Hf-Zr-Cu compound HfZrCu in I4mm, (1 0 0) face, 4.7 Å thin film
functional: PBEsol
WF: 3.61 eV

rutile VO2(1 0 0) surface in P4_2/mnm, 6.8 Å thin film
functional: r2SCAN
WF: 5.51 eV
experimental value: VO2 (P21/c): work function 4.81 eV